First-principles data

CH₂* on the Si-terminated RhSi(011) surface (MnP structure type, axes b < a < c) by r2SCAN+rVV10//rev-vdW-DF2 (remark: the same calculation in rev-vdW-DF2 missed its lab check) → formation energy (against CH4(g) and H2(g)) 0.94 eV
an interstitial N2 molecule in amorphous In-Ga-Zn oxide (In:Ga:Zn = 1:1:4), at a site beside a void where it rests at charge 0 as an N2 molecule, with N bonded to Zn at 2.44 Å, and N bonded to no metal, Fermi level at the conduction band minimum, against N2 gas by HSE06 hybrid DFT (remark: a learned potential made the glass; not checked against measurements; without dispersion; one site in one model) → formation energy (charge 0) 1.20 eV
CH2C(CH2)C(CH2)CH2 adsorbed on Ru/Si-terminated CsCl-type RuSi(110) by RPBE//rev-vdW-DF2 (remark: the same calculation in rev-vdW-DF2 missed its lab check) → formation energy (against CH4(g) and H2(g)) 8.17 eV
HfNCl2 adsorbed on Hf/N-terminated HfN(100) by r2SCAN+rVV10//rev-vdW-DF2 (remark: the same calculation in rev-vdW-DF2 missed its lab check; the program warned about an electronic state) → formation energy (against Hf(s), HCl(g), NH3(g) and H2(g)) -6.00 eV
a-InGaZnO (In:Ga:Zn = 4:1:1) with one O atom replaced by Cl, replacing O that was bonded to In at 2.13, 2.18, 2.26 and 2.32 Å, Fermi energy at the conduction band edge, with respect to ½Cl₂ and ½O₂ by HISS (remark: a learned potential made the glass; not checked against measurements; one site in one model; may include the glass's own relaxation) → formation energy (charge +1) 2.37 eV
the Rh adatom on fcc Rh(210), in a larger cell of 180 sites, ideal cut by DFT (PBEsol) (remark: not checked against measurements; this ideal face wouldn't be stable in equilibrium) → formation energy (against the bulk) -0.04 eV
a-In-Ga-Zn-O (In:Ga:Zn = 2:1:3) containing an O_i defect, at a site where it rests at charge 0 as a peroxide ion, with O bonded to Zn at 2.14 Å, In at 2.27 Å, In at 2.34 Å, and O bonded to Zn at 2.06 Å, Zn at 2.07 Å, Ga at 2.23 Å, Fermi level at the conduction band minimum, against ½O2 by r2SCAN meta-GGA (remark: a learned potential made the glass; not checked against measurements, and a related check on crystals missed; one site in one model; includes a lasting rearrangement of the glass) → formation energy (charge -2) -0.11 eV
BN/Ir(111) by optB88-vdW//rev-vdW-DF2 (remark: the same calculation in rev-vdW-DF2 missed its lab check) → formation energy (against BH3(g), NH3(g) and H2(g)) -0.43 eV
F dopant at the O site of amorphous In-Zn-O with cation ratio In:Zn = 5:1, mean over sites, Fermi level at the conduction band minimum, against ½F₂ and ½O₂ by r2SCAN meta-GGA (remark: a learned potential made the glass; not checked against measurements; some sites trap no further electrons; some of its traps are shallow in r2SCAN, and may ionise in a larger cell) → formation energy (charge -1) 0.82 eV
Ru(Me-amd)(CO) adsorbed on Ru(0001) precovered with 9.8 O per nm², 1.02 nm² cell, Me-amd: N,N'-dimethylacetamidinate by optB88-vdW//rev-vdW-DF2 (remark: the same calculation in rev-vdW-DF2 missed its lab check on clean surfaces) → formation energy (against Ru(s), CH4(g), NH3(g), H2O(g) and H2(g)) 5.61 eV
fluorine-on-oxygen substitutional defect in InGaZnO₄ (amorphous, low density, 4.75 g/cm³), O site with d(O–Ga) = 1.86 Å and d(O–Zn) = 1.96, 2.00, 2.07 Å in the defect-free cell, εF at CBM, μ = ½E(F₂) and ½E(O₂) by HISS (remark: a learned potential made the glass; not checked against measurements; one site in one model) → formation energy (charge +1) 0.08 eV, formation energy (charge -1) 0.53 eV
an O vacancy near the interface of amorphous Al2O3 on amorphous InGaZn4O7, 0.1 Å into the amorphous Al2O3 from interface 1, at a site bonded to 2 Al + 2 Zn, Fermi level at the VBM of amorphous InGaZn4O7, against O2 molecules by HISS (remark: one site in one model; not checked against measurements) → formation energy (charge +1) 2.56 eV
interstitial F in amorphous In-Ga oxide (In:Ga = 1:5), mean over sites, Fermi level at the conduction band minimum, against ½F2 by HISS (remark: a learned potential made the glass; not checked against measurements) → formation energy (charge -1) -3.91 eV
N on O's site in amorphous In-Ga-Zn oxide (In:Ga:Zn = 1:3:2), at an O site originally bonded to Ga at 1.85 Å, Ga at 1.87 Å, Ga at 1.89 Å, Fermi level at the conduction band minimum, against ½N2 and ½O2 by HISS (remark: a learned potential made the glass; not checked against measurements, and a related check on crystals missed; a single hole may be bound too weakly; one site in one model) → formation energy (charge 0) 4.51 eV
Al(CH3CH(CH2)CH3)3I adsorbed on Al-terminated Al3Ti(110) by r2SCAN+rVV10//rev-vdW-DF2 (remark: the same calculation in rev-vdW-DF2 missed its lab check) → formation energy (against Al(s), CH4(g), HI(g) and H2(g)) 6.16 eV
MoI₂ adsorbed on Mo(110) with an O precoverage of 6.2 nm⁻², 1.12 nm² of surface per periodic cell by RPBE//rev-vdW-DF2 (remark: the same calculation in rev-vdW-DF2 missed its lab check on clean surfaces; the layer rearranges into a higher form than its reference, and a lower one may exist) → formation energy (against Mo(s), HI(g) and H2(g)) -1.63 eV
a-ZrO₂/a-Al₂O₃ interface with a nearby oxygen vacancy, d = 1.1 Å from interface 2 into a-Al₂O₃, first shell 2 Al / 1 Zr, EF = EV (a-ZrO₂), μ ref. O₂ molecule by HISS (remark: one site in one model; not checked against measurements) → formation energy (charge +1) 2.18 eV, formation energy (charge 0) 6.52 eV
CH₂CHCHC adsorbed on Si-terminated t-WSi₂(112) by optB88-vdW//rev-vdW-DF2 (remark: the same calculation in rev-vdW-DF2 missed its lab check; the surface itself rearranges) → formation energy (against CH4(g) and H2(g)) 3.40 eV
a-InGaZnO (In:Ga:Zn = 4:2:3) with one O atom replaced by N, at an O site with original In–O bond lengths of 2.07, 2.10 and 2.17 Å, EF at the CBM, referenced to ½N₂ and ½O₂ by DD-PBE0 (remark: a learned potential made the glass; not checked against measurements, and a related check on crystals missed; one site in one model) → formation energy (charge +1) 5.67 eV, formation energy (charge -1) 4.03 eV
CHCHCH on the Al/Ni-terminated (110) surface of NiAl by r2SCAN+rVV10//rev-vdW-DF2 (remark: the same calculation in rev-vdW-DF2 missed its lab check) → formation energy (against CH4(g) and H2(g)) 3.94 eV
extra O atom at an interstitial site near the amorphous HfO₂/amorphous InGaZn₄O₇ interface, depth 1.2 Å in a-HfO₂ from interface 1, 2 O bonds at charge +2, 2 Hf + 1 Zn bonds at charge -2, Fermi level at the a-InGaZn₄O₇ valence-band maximum, referenced to O₂ molecules by r2SCAN meta-GGA (remark: one site in one model; its depth differs with its charge; not checked against measurements) → formation energy (charge +2) 0.12 eV
H2O/2OH defect from one additional water molecule in amorphous In-Ga-Zn-O (cation composition 3:1:2), at a site beside a void where it rests at charge 0 as two hydroxyls, with O bonded to Zn at 2.06 Å, In at 2.14 Å, and O bonded to Ga at 1.96 Å, In at 2.34 Å, Fermi level at the conduction band minimum, against water vapour by DD-PBE0 (remark: a learned potential made the glass; not checked against measurements, and a related check on crystals missed; without dispersion; one site in one model) → formation energy (charge 0) -0.74 eV
a-SiO₂/a-InGaZnO₄ interface with a nearby oxygen vacancy, 5.6 Å deep in a-SiO₂ from interface 2, bonded to 2 Si, for EF at the valence band edge of a-InGaZnO₄ and O₂ molecules as the reservoir by HISS (remark: one site in one model; not converged with the cell's size; not checked against measurements) → formation energy (charge +2) -0.78 eV
nitrogen vacancy near the Si₄O₅N₂/Si(001) interface, 3.7 Å into a-Si₄O₅N₂ from interface 2, 3 Si neighbors, EF = E_VBM(Si), N₂ molecule reference by HISS (remark: one site in one model; not checked against measurements) → formation energy (charge 0) 5.55 eV, formation energy (charge -1) 6.64 eV